Simulation summary

HSE06+SOC predicts that electron transport in orthorhombic BaBF5 in Pmn2_1 has a Seebeck coefficient α for a doping density of 1e+18/cm³ at 300 K of -425 μV/K, a Seebeck coefficient α for a doping density of 1e+19/cm³ at 300 K of -232 μV/K and a Seebeck coefficient α for a doping density of 1e+20/cm³ at 300 K of -79 μV/K. r²SCAN+SOC predicts that electron transport in rhombohedral Pb3Li8 in R-3m (remark: The undoped crystal's own electrons and holes change the coefficient by 10 μV/K or more up to 10²¹ per cm³ at 300 K, up to 10²¹ at 600 K and up to 10²¹ at 900 K, and the second set's often at heavier doping and lower temperature too. Those values, of which some even have their sign reversed, hang on the overlap, and on giving electrons and holes the same relaxation time. r2SCAN can close a real gap. HSE06 gives these bands no gap) has a Seebeck coefficient α for a doping density of 1e+18/cm³ at 300 K of 2 μV/K, a Seebeck coefficient α for a doping density of 1e+19/cm³ at 300 K of 2 μV/K, a Seebeck coefficient α for a doping density of 1e+20/cm³ at 300 K of 2 μV/K and a Seebeck coefficient α for a doping density of 1e+21/cm³ at 300 K of 3 μV/K. r²SCAN+SOC predicts that holes in skippenite (Bi2TeSe2) in R-3m (remark: The undoped crystal's own electrons and holes change the coefficient by 10 μV/K or more up to 10¹⁹ per cm³ at 300 K, up to 10²⁰ at 600 K and up to 10²⁰ at 900 K, and the second set's often at heavier doping and lower temperature too. Those values, of which some even have their sign reversed, hang on the gap, and on giving electrons and holes the same relaxation time. r2SCAN usually makes a gap too narrow. HSE06 gives these bands a gap of 0.19 eV) has a Seebeck coefficient α for a doping density of 1e+18/cm³ at 300 K of 75 μV/K, a Seebeck coefficient α for a doping density of 1e+19/cm³ at 300 K of 302 μV/K, a Seebeck coefficient α for a doping density of 1e+20/cm³ at 300 K of 148 μV/K and a Seebeck coefficient α for a doping density of 1e+21/cm³ at 300 K of 53 μV/K. HSE06+SOC predicts that electron transport in orthorhombic MgSrO2 in Pnma has a Seebeck coefficient α for a doping density of 1e+18/cm³ at 300 K of -366 μV/K, a Seebeck coefficient α for a doping density of 1e+19/cm³ at 300 K of -180 μV/K and a Seebeck coefficient α for a doping density of 1e+20/cm³ at 300 K of -52 μV/K. r²SCAN+SOC predicts that holes in Ag2In2Se3S in C2 (remark: The undoped crystal's own electrons and holes change the coefficient by 10 μV/K or more up to 10¹⁸ per cm³ at 600 K and up to 10¹⁹ at 900 K, and the second set's often at heavier doping and lower temperature too. Those values, of which some even have their sign reversed, hang on the gap, and on giving electrons and holes the same relaxation time. r2SCAN usually makes a gap too narrow. HSE06 gives these bands a gap of 1.15 eV) has a Seebeck coefficient α for a doping density of 1e+18/cm³ at 300 K of 442 μV/K, a Seebeck coefficient α for a doping density of 1e+19/cm³ at 300 K of 258 μV/K, a Seebeck coefficient α for a doping density of 1e+20/cm³ at 300 K of 129 μV/K and a Seebeck coefficient α for a doping density of 1e+21/cm³ at 300 K of 61 μV/K. HSE06+SOC gives p-type carriers in monoclinic Al3BN4 in Cm a Seebeck coefficient α for a doping density of 1e+18/cm³ at 300 K of 580 μV/K, a Seebeck coefficient α for a doping density of 1e+19/cm³ at 300 K of 383 μV/K, a Seebeck coefficient α for a doping density of 1e+20/cm³ at 300 K of 200 μV/K and a Seebeck coefficient α for a doping density of 1e+21/cm³ at 300 K of 86 μV/K. HSE06+SOC predicts that electrons in SrNH in Pnma has a Seebeck coefficient α for a doping density of 1e+18/cm³ at 300 K of -527 μV/K, a Seebeck coefficient α for a doping density of 1e+19/cm³ at 300 K of -331 μV/K, a Seebeck coefficient α for a doping density of 1e+20/cm³ at 300 K of -151 μV/K and a Seebeck coefficient α for a doping density of 1e+21/cm³ at 300 K of -43 μV/K. r²SCAN+SOC gives electron transport in monoclinic Mg(ClO3)2·2H2O in P2_1/c a Seebeck coefficient α for a doping density of 1e+18/cm³ at 300 K of -671 μV/K, a Seebeck coefficient α for a doping density of 1e+19/cm³ at 300 K of -473 μV/K, a Seebeck coefficient α for a doping density of 1e+20/cm³ at 300 K of -278 μV/K and a Seebeck coefficient α for a doping density of 1e+21/cm³ at 300 K of -112 μV/K. r²SCAN+SOC predicts that electron transport in monoclinic ScAuCaSe3 in P2_1/m (remark: The undoped crystal's own electrons and holes change the coefficient by 10 μV/K or more up to 10²⁰ per cm³ at 300 K, up to 10²⁰ at 600 K and up to 10²⁰ at 900 K, and the second set's often at heavier doping and lower temperature too. Those values, of which some even have their sign reversed, hang on the gap, and on giving electrons and holes the same relaxation time. r2SCAN usually makes a gap too narrow. HSE06 gives these bands a gap of 0.18 eV) has a Seebeck coefficient α for a doping density of 1e+18/cm³ at 300 K of 26 μV/K, a Seebeck coefficient α for a doping density of 1e+19/cm³ at 300 K of -20 μV/K, a Seebeck coefficient α for a doping density of 1e+20/cm³ at 300 K of -109 μV/K and a Seebeck coefficient α for a doping density of 1e+21/cm³ at 300 K of -14 μV/K. HSE06+SOC predicts that electron transport in monoclinic SbF5 in C2/c has a Seebeck coefficient α for a doping density of 1e+18/cm³ at 300 K of -468 μV/K, a Seebeck coefficient α for a doping density of 1e+19/cm³ at 300 K of -274 μV/K, a Seebeck coefficient α for a doping density of 1e+20/cm³ at 300 K of -106 μV/K and a Seebeck coefficient α for a doping density of 1e+21/cm³ at 300 K of -28 μV/K. HSE06+SOC predicts that electron transport in 1T-SnSe2 has a Seebeck coefficient α for a doping density of 1e+18/cm³ at 300 K of -525 μV/K, a Seebeck coefficient α for a doping density of 1e+19/cm³ at 300 K of -328 μV/K, a Seebeck coefficient α for a doping density of 1e+20/cm³ at 300 K of -149 μV/K and a Seebeck coefficient α for a doping density of 1e+21/cm³ at 300 K of -35 μV/K. HSE06+SOC predicts that holes in CaCO3 in P321 has a Seebeck coefficient α for a doping density of 1e+18/cm³ at 300 K of 761 μV/K, a Seebeck coefficient α for a doping density of 1e+19/cm³ at 300 K of 563 μV/K, a Seebeck coefficient α for a doping density of 1e+20/cm³ at 300 K of 365 μV/K and a Seebeck coefficient α for a doping density of 1e+21/cm³ at 300 K of 175 μV/K.